{"formula": "C17H13ClCuN4O4", "sg": "P-1, #2", "xc": "r2SCAN+rVV10", "field gradient Vzz (Cu) [×10²¹ V/m²]": -14.4, "field gradient's asymmetry (Cu)": 0.14, "quadrupole coupling size (Cu) [MHz]": 76.4, "highest NQR line (Cu) [MHz]": 38.3, "field gradient Vzz (Cl) [×10²¹ V/m²]": 4.51, "field gradient's asymmetry (Cl)": 0.67}
{"formula": "Sc3Ir5B2", "sg": "P4/mbm", "xc": "r²SCAN", "elastic constant (C11) [GPa]": 370, "elastic constant (C12) [GPa]": 142, "elastic constant (C13) [GPa]": 158, "elastic constant (C33) [GPa]": 367, "elastic constant (C44) [GPa]": 128, "elastic constant (C66) [GPa]": 124}
{"formula": "La2Ir2Cu", "sg": "C2/c, #15", "xc": "r²SCAN", "absorption of a small sphere in water (400 to 700 nm) [μm²/μm³]": 13, "absorption of a small sphere in water (700 to 1350 nm) [μm²/μm³]": 4.4}
{"formula": "Ni5PdSe8", "sg": "F-43m, #216", "xc": "r²SCAN", "magnetisation [T]": 0.043, "spin polarisation at Fermi level [%]": 44}